{"formula": "gallium zinc oxide (amorphous, 1 Ga per 1 Zn)", "case": "O vacancy holding one H (charge 0; with one electron trapped on metals)", "xc": "LAK on r2SCAN geometries", "remark": "not checked against measurements; a learned potential made the glass; such forms are almost never the stable ones; some sites may ionize in a larger cell; some sites aren't minima in HSE06", "average overall EPR linewidth (standard deviation) from In, Ga and H hyperfine interactions for 33 sites [mT]": 74.6, "total In, Ga and H hyperfine broadening of the ESR signal (1σ), lowest of 33 sites [mT]": 1.8, "maximum standard deviation of the full EPR spectrum due to In, Ga and H hyperfine coupling among 33 sites [mT]": 181.2, "1σ scatter over 33 sites in the square root of the second central moment of the full ESR spectrum from In, Ga and H hyperfine splittings [mT]": 52.8}
{"formula": "GaF3(01-12) at its sixfold site", "case": "reaction Ga* + 3 F* + TMEDA(g) → Ga vacancy + GaF3(TMEDA)(g) (TMEDA = tetramethylethylenediamine) at a top Ga atom (originally bonded to 6 F), 2.01 nm² cell", "xc": "RPBE//r2SCAN+rVV10", "remark": "not checked against measurements", "energy of the overall reaction per atom removed [eV]": 0.77}